Task: estimate the harmonic transition-state theory on rev-vdW-DF2 result for scission of surface-bound BHN(CH₃)₂ into surface-bound N(CH₃)₂ and BH on Mo(111) (remark: this method missed its lab check on barriers).
Answer: log10 kf(200 °C) in s⁻¹ 6.0, log10 kf(300 °C) in s⁻¹ 7.3, log10 kf(400 °C) in s⁻¹ 8.2 and log10 of the backward rate constant in site⁻¹ s⁻¹ at 300 °C and unit coverages 6.1

Q: What does harmonic transition-state theory on optB88-vdW//rev-vdW-DF2 give for c-[CH₂CH₂CHCHCH₂CHCHCH]* + O* → c-[CH₂CHCHCHCH₂CHCHCH]* + OH* on Rh(111) (remark: the same calculation in rev-vdW-DF2 missed its lab check on barriers; a lower path, on which other bonds change too, may exist)?
A: The base-10 logarithm of the per-site forward rate constant in s⁻¹ at 200 °C and unit coverages is 0.7, the base-10 logarithm of the per-site forward rate constant in s⁻¹ at 300 °C and unit coverages is 2.9, the base-10 logarithm of the per-site forward rate constant in s⁻¹ at 400 °C and unit coverages is 4.4 and the log10 of the backward rate constant in site⁻¹ s⁻¹ at 300 °C and unit coverages is 1.6.

Q: What does harmonic transition-state theory on r2SCAN+rVV10//rev-vdW-DF2 give for bond scission in adsorbed N₂H₄ to give 2 NH₂* on Ru(101̄1) (remark: the same calculation in rev-vdW-DF2 missed its lab check on barriers)?
A: The log10 kf(200 °C) in s⁻¹ is 9.2, the log10 kf(300 °C) in s⁻¹ is 9.9, the log10 kf(400 °C) in s⁻¹ is 10.4, the log10 of the backward rate constant in site⁻¹ s⁻¹ at 300 °C and unit coverages is -10.0 and the log10 of the reactive uptake coefficient per gas-surface collision at T = 300 °C is 0.0.

Q: What does harmonic transition-state theory on optB88-vdW//rev-vdW-DF2 give for CH₃CO* dissociation to CH₂CO* + H* at the (211) surface of iridium (remark: the same calculation in rev-vdW-DF2 missed its lab check on barriers)?
A: The log10 kf(200 °C) in s⁻¹ is 2.3, the log10 kf(300 °C) in s⁻¹ is 4.1, the log10 kf(400 °C) in s⁻¹ is 5.4 and the log10 of the backward rate constant in site⁻¹ s⁻¹ at 300 °C and unit coverages is 3.7.